DFT results

With HSE06 with a spin-orbit shift, we obtain for the 2D heterostructure PbI2/BiOI a calculated band gap Eg of BiOI of 1.938 eV and a calculated band gap Eg of PbI2 of 2.450 eV.

With HSE06 with a spin-orbit shift, we obtain for the 2D heterostructure BiTeCl/phosphorene (remark: unreliable, as it has next to no gap) a calculated band gap Eg of phosphorene of 1.554 eV and a calculated band gap Eg of BiTeCl of 1.337 eV.

Calculations on BiOBr on Bi2Se3 with HSE06 with a spin-orbit shift yield a calculated band gap Eg of Bi2Se3 of 0.792 eV and a calculated band gap Eg of BiOBr of 3.008 eV.

With HSE06 with a spin-orbit shift, we obtain for MoSi2N4 on BiTeI a calculated band gap Eg of BiTeI of 0.974 eV and a calculated band gap Eg of MoSi2N4 of 2.396 eV.

With HSE06 with a spin-orbit shift, we obtain for SnS on BiITe a calculated band gap Eg of BiITe of 0.974 eV and a calculated band gap Eg of SnS of 2.126 eV.

Calculations on the 2D heterostructure InSe/Bi2Te2S with HSE06 with a spin-orbit shift yield a calculated band gap Eg of Bi2Te2S of 0.576 eV and a calculated band gap Eg of InSe of 2.388 eV.

Calculations on the 2D heterostructure Bi2Se3/In2Se3-oct with HSE06 with a spin-orbit shift yield a calculated band gap Eg of In2Se3-oct of 1.504 eV and a calculated band gap Eg of Bi2Se3 of 0.792 eV.

With HSE06 with a spin-orbit shift, we obtain for the 2D heterostructure PbI2/PtSSe a calculated band gap Eg of PtSSe of 2.111 eV and a calculated band gap Eg of PbI2 of 2.450 eV.

With HSE06 with a spin-orbit shift, we obtain for WSe2 on BiTeI (remark: unreliable, as it has next to no gap) a calculated band gap Eg of BiTeI of 0.974 eV and a calculated band gap Eg of WSe2 of 1.720 eV.

With HSE06 with a spin-orbit shift, we obtain for the 2D heterostructure GaTe/Bi2Te3 a calculated band gap Eg of Bi2Te3 of 0.439 eV and a calculated band gap Eg of GaTe of 2.105 eV.

Calculations on the 2D heterostructure BiTeBr/BiOBr with HSE06 with a spin-orbit shift yield a calculated band gap Eg of BiOBr of 3.008 eV and a calculated band gap Eg of BiTeBr of 1.226 eV.

With HSE06 with a spin-orbit shift, we obtain for the 2D heterostructure antimonene/BiTeI (remark: unreliable, as it has next to no gap) a calculated band gap Eg of BiTeI of 0.974 eV and a calculated band gap Eg of antimonene of 1.466 eV.

Calculations on the 2D heterostructure HfS3/BiOI with HSE06 with a spin-orbit shift yield a calculated band gap Eg of BiOI of 1.938 eV and a calculated band gap Eg of HfS3 of 1.937 eV.

Calculations on the 2D heterostructure MoS2/PbI2 with HSE06 with a spin-orbit shift yield a calculated band gap Eg of PbI2 of 2.450 eV and a calculated band gap Eg of MoS2 of 2.074 eV.

Calculations on GeSe on PbBi2Te4 with HSE06 with a spin-orbit shift (remark: unreliable, as it has next to no gap) yield a calculated band gap Eg of PbBi2Te4 of 0.449 eV and a calculated band gap Eg of GeSe of 1.819 eV.

With HSE06 with a spin-orbit shift, we obtain for the 2D heterostructure Mo0.5W0.5Te2/BiTeI (remark: unreliable, as it has next to no gap) a calculated band gap Eg of BiTeI of 0.974 eV and a calculated band gap Eg of Mo0.5W0.5Te2 of 1.286 eV.

With HSE06 with a spin-orbit shift, we obtain for the 2D heterostructure SnSb2Te4/Bi2Te2S (remark: unreliable, as it has next to no gap) a calculated band gap Eg of Bi2Te2S of 0.576 eV and a calculated band gap Eg of SnSb2Te4 of 0.585 eV.

With HSE06 with a spin-orbit shift, we obtain for the 2D heterostructure HfS2/Bi2Te2Se a calculated band gap Eg of Bi2Te2Se of 0.506 eV and a calculated band gap Eg of HfS2 of 2.007 eV.

With HSE06 with a spin-orbit shift, we obtain for MoSe2 on BiTeCl (remark: unreliable, as it has next to no gap) a calculated band gap Eg of BiTeCl of 1.337 eV and a calculated band gap Eg of MoSe2 of 1.795 eV.

Calculations on the 2D heterostructure BiClTe/GeBi2Te4 with HSE06 with a spin-orbit shift yield a calculated band gap Eg of GeBi2Te4 of 0.532 eV and a calculated band gap Eg of BiClTe of 1.337 eV.

Calculations on the 2D heterostructure PbBi2Te4/MoTe2 with HSE06 with a spin-orbit shift (remark: unreliable, as it has next to no gap) yield a calculated band gap Eg of MoTe2 of 1.367 eV and a calculated band gap Eg of PbBi2Te4 of 0.449 eV.

Calculations on the 2D heterostructure GeI2/BiTeBr with HSE06 with a spin-orbit shift yield a calculated band gap Eg of BiTeBr of 1.226 eV and a calculated band gap Eg of GeI2 of 2.665 eV.

With HSE06 with a spin-orbit shift, we obtain for the 2D heterostructure PbI2/Bi2Te2Se a calculated band gap Eg of Bi2Te2Se of 0.506 eV and a calculated band gap Eg of PbI2 of 2.450 eV.

With HSE06 with a spin-orbit shift, we obtain for the 2D heterostructure BiTeBr/WSi2N4 (remark: unreliable, as it has next to no gap) a calculated band gap Eg of WSi2N4 of 2.730 eV and a calculated band gap Eg of BiTeBr of 1.226 eV.